Calculated properties

Calculations on In2CTe in No. 160 (+2% (0001) biaxial strain, out-of-plane dimension fixed) with DFT (PBE) yield a ⟨d_NN⟩ of 2.414 Å, a shortest bond length from In to its first coordination sphere of 2.208 Å and a d_max from In to its first coordination shell of 2.388 Å. With PBE+D3(BJ), we obtain for Ba2CdSnH8 in P4mm (-3% biaxial strain in the (001) plane, other dimensions held) a ⟨d_NN⟩ of 2.177 Å, a shortest bond length from Ba to its first coordination sphere of 2.522 Å and a d_max from Ba to its first coordination shell of 2.963 Å. Calculations on CsBaI3 in Pnma (on the lattice of CsPbI3) with DFT (PBEsol) yield a ⟨d_NN⟩ of 3.397 Å and an average Ba-site bond length (6 nearest neighbors) of 3.350 Å. With DFT (PBEsol), we obtain for Sr2ZrNbO6 in No. 25 (at the lattice parameters of Sr2ZrPbO6) a ⟨d_NN⟩ of 2.186 Å and an average Nb-site bond length (6 nearest neighbors) of 2.080 Å. Calculations on Ba3W2O9 in No. 167 (sheared by +1.5% between the [1-100] and [0001] axes) with DFT-LDA yield a ⟨d_NN⟩ of 2.076 Å, a shortest bond length from O to its first coordination sphere of 1.816 Å and a d_max from O to its first coordination shell of 2.072 Å. Calculations on an ultrathin sheet of ZrSSe (at the lattice parameters of PtSSe) with DFT (PBEsol) yield a ⟨d_NN⟩ of 2.574 Å, a separation of the outermost nuclei along the surface normal of 3.086 Å and an average Zr-site bond length (6 nearest neighbors) of 2.598 Å. With DFT (PBE), we obtain for TaCrN2 in No. 164 (at the lattice parameters of TaMoN2) a ⟨d_NN⟩ of 2.176 Å and an average Cr-site bond length (6 nearest neighbors) of 2.141 Å. Calculations on lithium metaborate (LiBO2) in No. 14 (-2.25% [001] uniaxial strain, lateral dimensions fixed) with DFT (PBEsol) yield a ⟨d_NN⟩ of 1.493 Å, a shortest bond length from Li to its first coordination sphere of 1.914 Å and a d_max from Li to its first coordination shell of 1.968 Å. Calculations on WZ aluminium arsenide with DFT (PBEsol) (remark: doubtful) yield a ⟨d_NN⟩ of 2.458 Å. Calculations on Cd3S2Te in No. 12 (sheared by +2.25% between the [010] and [100] axes) with DFT (PBEsol) yield a ⟨d_NN⟩ of 2.689 Å, a shortest bond length from S to its first coordination sphere of 2.631 Å and a d_max from S to its first coordination shell of 2.923 Å. With DFT (PBEsol), we obtain for Al4P3As in No. 38 (at the lattice parameters of Ga4P3As) a ⟨d_NN⟩ of 2.367 Å and an average Al-site bond length (4 nearest neighbors) of 2.379 Å. Calculations on WHfSe2Te2 in No. 187 (at the lattice parameters of WMoSe2Te2) with rev-vdW-DF2 yield a ⟨d_NN⟩ of 2.723 Å and an average Hf-site bond length (6 nearest neighbors) of 2.881 Å.